Computed values

With HSE06, we obtain for Mg_Hf-Ti_Hf in ferroelectric orthorhombic hafnium oxide (charge -1, spin 1/2, about C1 symmetry, nucleus: Ti with 7 O at 1.78 to 2.52 Å, part of the defect, 3.53 Å from the atom with the most spin) (remark: transition-metal guests' couplings missed their lab check; this charge is never the stable one; the electron may be partly the host's own) a principal ⁴⁷Ti hyperfine value (smallest in size) of 0.12 MHz, a principal ⁴⁷Ti hyperfine value (middle in size) of -0.13 MHz, a principal ⁴⁷Ti hyperfine value (largest in size) of 0.13 MHz and a core-polarization part of the isotropic ⁴⁷Ti hyperfine coupling of -0.06 MHz. Calculations on Ni_Ti in anatase titanium dioxide (charge +1, spin 1/2, about Cs symmetry, nucleus: Ti with 6 O at 1.93 to 1.98 Å, 5.55 Å from the atom with the most spin) with HSE06 (remark: hardly checked against measurements for such a metal; a lower, rearranged state exists) yield a principal ⁴⁷Ti hyperfine value (smallest in size) of 0.45 MHz, a principal ⁴⁷Ti hyperfine value (middle in size) of 0.49 MHz, a principal ⁴⁷Ti hyperfine value (largest in size) of 0.79 MHz and a core-polarization part of the isotropic ⁴⁷Ti hyperfine coupling of -0.10 MHz.